Computed values

formula  space group  system  method  remark  result  expt.
wz-GaN with a cation-site Gd concentration of 8.33%  -  (0001)-oriented film at -1% biaxial strain, single Ga44Gd4N48 special quasirandom structure, monodomain  DFT-PBEsol  not checked against measurements  piezoelectric constant e33 0.85 C/m²; piezoelectric constant e31 -0.56 C/m²; piezoelectric constant e15 -0.36 C/m²; piezoelectric constant e31,f of a clamped film -0.83 C/m²  -
CH3C(CH2)NH2* on Cu(111)  -  -  detailed balance with unit sticking on optB88-vdW//rev-vdW-DF2  the same calculation in rev-vdW-DF2 missed its lab check on binding energies  log10 of the desorption rate constant in s⁻¹ (200 °C) 7.5; log10 of the desorption rate constant in s⁻¹ (300 °C) 9.0; log10 of the desorption rate constant in s⁻¹ (400 °C) 10.1  -
Si(100)-(2×1) with two H atoms per dimer, one at each end  -  O atom (in CH3O2; bonded to H and C) of reacted HCOOH (turned into CH3O2 (with H from the slab, on Si)), adsorbed at an areal density of 0.85/nm²  r2SCAN ΔSCF on r2SCAN+rVV10 geometries  other products may be lower  core-level O 1s binding energy (from the vacuum level of the adsorbate-free surface, calibrated to one measured line) 537.62 eV  -
Hf_In + H near the a-Al2O3/bixbyite-In2O3(001) interface  -  3.7 Å away from interface 1, within the bixbyite In2O3  HISS  one site in one model; not checked against measurements  binding energy (positive if bound) relative to a free H atom (Fermi level at the VBM of bixbyite In2O3) 5.12 eV; binding energy (positive if bound) relative to a free H atom (Fermi level at mid-gap of bixbyite In2O3) 3.35 eV; binding energy (positive if bound) relative to a free H atom (Fermi level at the CBM of bixbyite In2O3) 1.57 eV  -
[1-100] symmetric tilt grain boundary with boundary plane (22-45) in hcp Hf  -  -  LAK + Landauer transport  the same calculation in r2SCAN missed its lab check; may depend on the cell's size  specific resistance 3.63 fΩ m²; mean electron reflection probability 65.5 %; Landauer conductance per area 0.1805 ×10¹⁵ S/m²  -
GaAs  F-43m  H_i at the 30° As-core Shockley partial, Burgers vector 1/6⟨112⟩, line along ⟨110⟩, glide plane (111), core structure: glide set, with its core atoms paired along the line, one defect per 16.0 Å of line  DFT-r2SCAN  this method missed its lab check in Si; includes the potential of a charged line, which depends on the cell  binding energy to the dislocation (positive if they attract, Fermi level 0.1 eV above the valence band) 0.65 eV; binding energy to the dislocation (positive if they attract, Fermi level 0.65 eV above the valence band) 1.75 eV  -
HfO2:(Sc,W) in the polar Pca2₁ phase, on 6.25% and 3.12% of cation sites respectively  -  zero stress, single Hf29Sc2WO64 SQS, single domain, axis 1 ∥ long axis, axis 3 ∥ P (fluorite reference)  DFT-PBEsol  not checked against measurements  piezoelectric constant d33 -2.0 pm/V; piezoelectric constant d31 -3.6 pm/V; piezoelectric constant d32 -1.9 pm/V; piezoelectric constant d15 -3.1 pm/V; piezoelectric constant d24 7.6 pm/V; piezoelectric constant d33,f of a clamped film (along c) -3.64 pm/V  -
amorphous HfO2 film surface with an areal OH density of 6.7/nm²  -  tetrakis(dimethylamido)hafnium adsorbed on a full inhibitor layer of butanethiol (bound by BuSH + OH* → C4H9S* + H2O; 3.3 per nm²), surface cell area 1.19 nm²  r2SCAN+rVV10  one patch of a glass that a learned potential made  shortest distance from the molecule's N to an inhibitor's H 2.56 Å; height of the precursor's Hf above the undisturbed layer's top heavy atom 1.1 Å; net Bader charge of the adsorbed molecule 0.02 e  -
isolated system of one neutral arsenic atom and one neutral gold atom  -  lowest state found, E(AB) − E(A) − E(B)  scalar-relativistic LDA  not checked against measurements  interaction energy (0.8 Å apart) 544.8 eV; interaction energy (0.9 Å apart) 336.0 eV; interaction energy (1 Å apart) 209.1 eV; interaction energy (1.1 Å apart) 128.9 eV; interaction energy (1.2 Å apart) 79.18 eV; interaction energy (1.3 Å apart) 48.27 eV  -
H-terminated Si0.75Ge0.25(001)-(2×1) apart from the reaction site, pseudomorphically strained to Si (−1.0%)  -  reaction Ge2H6(g) → GeH3* + GeH3* (dissociative adsorption) at the two atoms of one dimer (bare Ge and bare Ge), 2.36 nm² supercell  RPBE//r2SCAN+rVV10  r2SCAN+rVV10 missed its lab check on barriers; one random arrangement of the alloy  activation barrier (from the adsorbed state) 0.74 eV; transition-state energy (relative to the separated reactants) 1.00 eV; overall barrier (largest rise from any state to a later one) 1.00 eV  -
one K atom on free-standing graphene with a divacancy whose 4 rim atoms are replaced by O  -  -  rev-vdW-DF2 on r2SCAN+rVV10 geometries  not checked against measurements  barrier to pass through the sheet from where it lands 3.30 eV  -
H added to a Ga vacancy near the interface of amorphous Al2O3 on amorphous InGaZnO4  -  2.2 Å from interface 1 on the amorphous InGaZnO4 side  DFT-r2SCAN  one site in one model; an unsure charge correction; the passivant doesn't stay bonded at the defect; includes a wider rearrangement of the stack; its depth differs with its charge; not checked against measurements  binding energy (positive if bound) relative to a free H atom (charge -1 before and after) 4.15 eV; binding energy (positive if bound) relative to a free H atom (charge -2 before and after) 4.68 eV; binding energy (positive if bound) relative to a free H atom (Fermi level at the CBM of amorphous InGaZnO4) 3.99 eV  -
polar orthorhombic (Pca21) ZrO2 with Gd on 6.25% of the cation sites and compensating vacancies on 1.56% of the O sites  -  Zr30Gd2O63 SQS (one configuration), (001) film strained biaxially by -1%, collective polarization reversal, o-t-o path  DFT-r2SCAN  the same calculation in r2SCAN+rVV10 missed its lab check; real films switch at far lower fields  intrinsic coercive field from the path's steepest slope (forward) 6.1 MV/cm; intrinsic coercive field from the path's steepest slope (backward) 4.7 MV/cm  -
Σ37 (610)[001] symmetric tilt grain boundary in fcc Al  -  -  DFT-r2SCAN  -  shortest Al-Al distance 2.62 Å  -
C2H2 adsorbed on Al/Sc-terminated Al3Sc(111)  -  -  detailed balance with unit sticking on rev-vdW-DF2  this method missed its lab check on binding energies  log10 of the desorption rate constant in s⁻¹ (200 °C) -7.7; log10 of the desorption rate constant in s⁻¹ (300 °C) -3.4; log10 of the desorption rate constant in s⁻¹ (400 °C) -0.4  -
fifth transition state in the aqueous cleavage of the Si-N bond of Si(NH2)3-NH2 (a cluster model of silicon nitride) by H3PO4 with H3O⁺  -  3 further explicit waters, etchant at 1 mol/L, its parts already together, associative path; at this point: Si-N breaks  B3LYP-D4/C-PCM  -  Si-N distance (bond to the leaving group) 2.966 Å; magnitude of the imaginary frequency 121 cm-1  -
bare β-Si3N4(0001)  -  etch step *Si + *NH2 + HCl(g) → *Si-Cl + NH3(g) (HCl turning NH2 into NH3; once the site has reacted with 2 HCl), 1.50 nm² cell  HSE06-D3(BJ)//r2SCAN+rVV10  not checked against measurements; the surface is metastable, as it has a lower form  activation barrier (from the adsorbed state) 0.56 eV; transition-state energy (relative to the separated reactants) -0.20 eV; reverse barrier (from the adsorbed products) 2.16 eV; overall barrier (largest rise from any state to a later one, desorption included) 2.29 eV  -
gaseous ZrCl3(StBu)  -  name: (tert-butanethiolato)trichlorozirconium  ωB97M-V//ωB97X-D3(BJ)  -  Zr 4d share of the extra electron's orbital in the relaxed anion 73 %; Cl 3p share of the extra electron's orbital in the relaxed anion 11 %; share of the extra electron's orbital in the relaxed anion that lies outside the free atoms' occupied shells 10 %; root-mean-square radius of the extra electron's orbital in the relaxed anion 1.7 Å  -
wurtzite GaN with O on 6.25% of the anion sites and compensating vacancies on 2.08% of the cation sites  -  stress-free, Ga47N45O3 cell, single domain  DFT-r2SCAN  the same calculation in r2SCAN+rVV10 missed its lab check  piezoelectric constant d33 2.6 pm/V; piezoelectric constant d31 -1.4 pm/V; piezoelectric constant d15 -3.2 pm/V; piezoelectric constant d33,f of a clamped film (along c) 1.87 pm/V  -
V2C  Pbcn  -  rev-vdW-DF2  not checked against measurements  formation energy -0.5 eV/atom  V2C (phase not stated): formation enthalpy -0.5096 eV/atom (298 K)
zinc blende GaN co-doped with 4.17% Mg and 4.17% Zr on the cation sites  -  0 GPa, Ga44Mg2Zr2N48 quasirandom supercell, single configuration  r2SCAN+rVV10  not checked against measurements  energy relative to the wurtzite phase 28.5 meV per formula unit  -
Co at the Ir(111)/TiN(111) coincidence interface with N-terminated TiN  -  A = 1.02 nm² per solute, coincidence lattice of 16:13 surface meshes, azimuthal rotation 13.9°, TiN strained by 0.8% and 0.8%  DFT-PBEsol  the same calculation in r2SCAN missed its lab check; an idealized interface, with no sites tried inside the TiN  Rice-Wang change in the work of separation per solute atom (negative if embrittling) (solute on the TiN fracture surface) 0.30 eV  -
HfSiO4  I4_1/amd  point defect Ge_{Hf}  r2SCAN with HSE06 band edges  the host's gap may be too narrow  transition level above valence band (0/-2) 3.88 eV; transition level below conduction band (0/-2) 3.36 eV  -
the reaction BHCl2* → BHCl* + Cl* on Ir(111)  -  -  r2SCAN+rVV10//rev-vdW-DF2  not checked against measurements  reaction energy (each species adsorbed separately) -0.49 eV  -
the gas-phase reaction Si(nPr)4 → SiH(nPr)3 + propene  -  -  transition-state theory on PBE0-D3(BJ)  not checked against measurements  log10 of the high-pressure rate constant in s⁻¹ (200 °C) -24.0; log10 of the high-pressure rate constant in s⁻¹ (300 °C) -17.4; log10 of the high-pressure rate constant in s⁻¹ (400 °C) -12.7  -
gas-phase dissociation CH2Ph⁺ → C7H6⁺ (SMILES [CH]c1ccccc1) + H  -  parent molecule: benzyl radical  ωB97M-V//ωB97X-D3(BJ)  not checked against measurements  dissociation energy at 0 K 4.93 eV  -
180° (100) domain wall of tetragonal BaTiO3  -  with a and b clamped to SrTiO3  LDA on r2SCAN+rVV10 geometries  not checked against measurements  wall energy 20.3 mJ/m²  -
gaseous ZnCl(OtBu)⁺  -  doublet, cation of: (tert-butoxo)chlorozinc  ωB97X-D3(BJ)  -  Zn-Cl distance 2.047 Å; Zn-O distance 1.877 Å; Cl-Zn-O angle 179 degrees  -
breakdown of Al(CH3)2F already adsorbed on Al/Rh-terminated RhAl(110) into Al(CH3)F* and CH3*  -  -  r2SCAN+rVV10//rev-vdW-DF2  the same calculation in rev-vdW-DF2 missed its lab check  activation barrier from the adsorbed reactant 0.01 eV; energy of the transition state relative to the gas-phase reactant -2.00 eV  -
breakdown of CH3OH* into CH3* and OH* on an Mo(110) surface carrying a preadsorbed F layer of 7.1 atoms per nm²  -  supercell area of 1.12 nm²  RPBE//rev-vdW-DF2  the layer rearranges into a higher form than its reference, and a lower one may exist; the barrier may be too high, as the path starts above the reactants' lowest state  reverse activation barrier from the separately adsorbed products 2.11 eV  -
Ru(0001) with a quarter monolayer of atomic oxygen adsorbed at hcp hollows in a (2×2) arrangement  -  surface Ru atom (bonded to H and 9 Ru; 1.2 Å below the adsorbate-free surface's top heavy atom; one of 2 alike) beside intact adsorbed SiMe2(NMe2)2, adsorbed at an areal density of 0.99/nm²  r2SCAN on r2SCAN+rVV10 geometries  -  Bader charge of Ru (ground state) 0.00 e; Bader charge of Ru (with the core hole, counting its charge) -0.28 e  -
gas-phase dissociative electron attachment e⁻ + B(OiPr)3 → B(OiPr)2 + OiPr⁻  -  -  PBE0-D3(BJ)//ωB97X-D3(BJ)  not checked against measurements  thermochemical threshold energy at 0 K 3.95 eV  -